DFT results

At the r²SCAN with HSE06 band edges level, ringwoodite (Mg2SiO4) (remark: only lower bounds) shows a p-type limit of E_F − E_V of 0.97 eV.

At the r²SCAN with HSE06 band edges level, rhombohedral CuGePS (R3m, rhombohedral) shows a p-type limit of E_F − E_V of -0.67 eV and an n-type doping limit below the CBM of -0.28 eV.

According to r²SCAN+rVV10 with HSE06 band edges, hexagonal ordered W0.875Mo0.125Se2 (P-6m2, hexagonal) (remark: only lower bounds) has a p-type limit of E_F − E_V of -1.69 eV and an n-type doping limit below the CBM of -0.98 eV.

At the r²SCAN with HSE06 band edges level, tetragonal double perovskite Ba2YTaO6 shows a p-type limit of E_F − E_V of 1.16 eV and an n-type doping limit below the CBM of 0.14 eV.

At the r²SCAN with HSE06 band edges level, Cu2InAlS4 (I-42m) shows a p-type limit of E_F − E_V of -0.20 eV and an n-type doping limit below the CBM of 0.24 eV.

At the r²SCAN with HSE06 band edges level, orthorhombic YMgInS4 (Imma, orthorhombic) shows a p-type limit of E_F − E_V of 1.30 eV and an n-type doping limit below the CBM of -0.50 eV.

At the r²SCAN+rVV10 with HSE06 band edges level, rhombohedral Bi6TeO12 (R-3, rhombohedral) shows a p-type limit of E_F − E_V of 0.86 eV and an n-type doping limit below the CBM of 1.26 eV.

According to r²SCAN with HSE06 band edges, monoclinic ScInF4 (C2/c, monoclinic) has a p-type limit of E_F − E_V of 0.89 eV and an n-type doping limit below the CBM of 1.99 eV.

According to r²SCAN with HSE06 band edges, Cu2ZnSiSe4 (Pmn21) has a p-type limit of E_F − E_V of 0.03 eV and an n-type doping limit below the CBM of 1.05 eV.

According to r²SCAN+rVV10 with HSE06 band edges, alpha-SnO (P4/nmm) has a p-type limit of E_F − E_V of -0.62 eV and an n-type doping limit below the CBM of -0.64 eV.

At the r²SCAN+rVV10 with HSE06 band edges level, orthorhombic RbKS (Pnma, orthorhombic) (remark: only lower bounds) shows a p-type limit of E_F − E_V of -0.16 eV and an n-type doping limit below the CBM of -0.10 eV.

At the r²SCAN+rVV10 with HSE06 band edges level, orthorhombic BaAu2SnS4 (C222_1, orthorhombic) shows a p-type limit of E_F − E_V of -0.79 eV and an n-type doping limit below the CBM of 0.35 eV.

At the r²SCAN with HSE06 band edges level, rhombohedral ZnAl10O16 (R3m, rhombohedral) shows a p-type limit of E_F − E_V of 2.49 eV.

At the r²SCAN with HSE06 band edges level, monoclinic ordered Ga0.75Al0.25N (Cm, monoclinic) shows a p-type limit of E_F − E_V of 0.27 eV and an n-type doping limit below the CBM of -0.87 eV.

According to r²SCAN with HSE06 band edges, Cu2InBSe4 (I-4) has a p-type limit of E_F − E_V of -0.28 eV and an n-type doping limit below the CBM of 1.09 eV.

According to r²SCAN with HSE06 band edges, monoclinic LiTa3O8 (C2/c, monoclinic) has a p-type limit of E_F − E_V of 2.22 eV and an n-type doping limit below the CBM of 0.08 eV.